| compound | symmetry | case | theory | result | experiment |
|---|---|---|---|---|---|
| Bi$_2$GeO$_5$ | Cmc2$_1$ | +3% biaxial (001) strain at constant perpendicular cell length | r²SCAN | lowest Γ-point phonon frequency excluding acoustic modes (imaginary reported as negative) 38.14 1/cm; average electronic part of the relative permittivity 4.690; long-wavelength index of refraction (isotropic average) 2.166 | - |
| Al5As2Sb3 | R-3m | - | r²SCAN | lowest Γ-point phonon frequency excluding acoustic modes (imaginary reported as negative) 46.07 1/cm | - |
| CsLiZnO$_2$ | I$\bar{4}$m2 | - | DFT-LDA | lowest Γ-point phonon frequency excluding acoustic modes (imaginary reported as negative) 59.87 1/cm | - |
| BaPtTe | P6$_3$/mmc | - | r²SCAN | lowest Γ-point phonon frequency excluding acoustic modes (imaginary reported as negative) 44.73 1/cm | - |
| InGa$_4$N$_3$Sb$_2$ | R3m | - | r²SCAN | lowest Γ-point phonon frequency excluding acoustic modes (imaginary reported as negative) -25.82 1/cm | - |
| CaPd$_3$B | P4mm | - | GGA-PBEsol | lowest Γ-point phonon frequency excluding acoustic modes (imaginary reported as negative) 114.5 1/cm | - |
| HfMnPt$_2$ | I4/mmm | - | r²SCAN | lowest Γ-point phonon frequency excluding acoustic modes (imaginary reported as negative) 94.74 1/cm | - |
| Zn2HfO4 | Cmmm | - | DFT-LDA | lowest Γ-point phonon frequency excluding acoustic modes (imaginary reported as negative) 69.83 1/cm | - |
| Cs$_2$SrCdCl$_6$ | Fm$\bar{3}$m | biaxially strained by +0.8% in the (110) plane | GGA-PBEsol | lowest Γ-point phonon frequency excluding acoustic modes (imaginary reported as negative) -35.64 1/cm; average electronic part of the relative permittivity 2.963; long-wavelength index of refraction (isotropic average) 1.721 | - |
| Zn$_5$S$_2$SeTe$_2$ | R3m | - | MACE-MPA-0+D3(BJ) (machine-learned potential) | lowest Γ-point phonon frequency excluding acoustic modes (imaginary reported as negative) 26.49 1/cm | - |
| LaLuY$_2$O$_6$ | Pm | - | GGA-PBEsol | lowest Γ-point phonon frequency excluding acoustic modes (imaginary reported as negative) 80.88 1/cm; average electronic part of the relative permittivity 4.651; long-wavelength index of refraction (isotropic average) 2.157 | - |
| CaO | P6$_3$mc | - | r²SCAN | lowest Γ-point phonon frequency excluding acoustic modes (imaginary reported as negative) 74.39 1/cm; average electronic part of the relative permittivity 3.085; long-wavelength index of refraction (isotropic average) 1.756; double refraction (n$_e$ − n$_o$) 0.012 | CaO (Fm-3m): electronic permittivity = 3.28 (square of refractive index); CaO (lime, Fm-3m): refractive index = 1.84 (average index) |
| MgTlO$_6$I | P312 | at p = 4 GPa | MACE-MPA-0 (machine-learned potential) | lowest Γ-point phonon frequency excluding acoustic modes (imaginary reported as negative) 97.90 1/cm | - |
| ordered MgSe$_{0.5}$Te$_{0.5}$ | I$\bar{4}$2d | at p = 3 GPa | r²SCAN | lowest Γ-point phonon frequency excluding acoustic modes (imaginary reported as negative) 59.59 1/cm; directionally averaged lattice thermal conductivity κ$_L$ at 300 K 8.016 W m⁻¹ K⁻¹; 300 K lattice thermal conductivity (LTC) transverse to the c axis 8.167 W m⁻¹ K⁻¹; κ$_{ph}$ ∥ c at 300 K 7.715 W m⁻¹ K⁻¹; average lattice thermal conductivity of the isotopically pure crystal at 300 K 8.341 W m⁻¹ K⁻¹ | - |
| YC8 | P6/mmm | - | GGA-PBEsol | lowest Γ-point phonon frequency excluding acoustic modes (imaginary reported as negative) 154.8 1/cm | - |
| NbP2 | C2/m | -0.5% biaxial strain in the (001) plane | r²SCAN | lowest Γ-point phonon frequency excluding acoustic modes (imaginary reported as negative) 175.0 1/cm | - |